Computed values

clean W(110) vs. a-Si3N4 bearing 4.3 NH2/nm² and 4.3 NH/nm², initial uptake of tetrakis(dimethylamido)hafnium after the inhibitor isopropanol (100 Pa; a layer with a one-molecule gap in each cell wherever it stays), precursor pressure of 10 Pa by transition-state theory on optB88-vdW//r2SCAN+rVV10 (no better than guessing on published processes) (remark: r2SCAN+rVV10 missed its lab check on sticking probabilities; first steps on ideal surfaces, not a film's selectivity; one patch of a glass that a learned potential made; the slab has a lower form; this approach missed its lab check on selectivity; uptake on Si3N4 is rough; uptake on W(110) is rough) → log10(R_W(110)/R_Si3N4) for uptake at 150 °C -11.4, log10(R_W(110)/R_Si3N4) for uptake at 250 °C -9.6, log10(R_W(110)/R_Si3N4) for uptake at 350 °C -8.1